First-principles data

r2SCAN+rVV10 gives a film of tetragonal LaOBr(001) on hexagonal WN(10-10) (remark: an idealized interface; this method failed its lab check) an inverse interface capacitance 1/Ci (ions frozen) of 7.2 m²/F and an added EOT (electronic response only) of 2.5 Å.
r2SCAN+rVV10 predicts that a film of cubic BaF2(110) on ML MoTe2 (remark: an idealized interface; this method failed its lab check) has an inverse interface capacitance 1/Ci (ions frozen) of 10.0 m²/F and an added EOT (electronic response only) of 3.5 Å.
r2SCAN+rVV10 predicts that a film of orthorhombic PbZrO3(001) (distorted by relaxation) on tetragonal TiAl(110) (remark: carriers leaked into the film; an idealized interface; this method failed its lab check) has an inverse interface capacitance 1/Ci (ions frozen) of -1.8 m²/F and an added EOT (electronic response only) of -0.6 Å.
r2SCAN+rVV10 gives a film of monoclinic La2Si2O7(001) on cubic Pt(100) (remark: an idealized interface; this method failed its lab check) an inverse interface capacitance 1/Ci (ions frozen) of 3.0 m²/F and an added EOT (electronic response only) of 1.0 Å.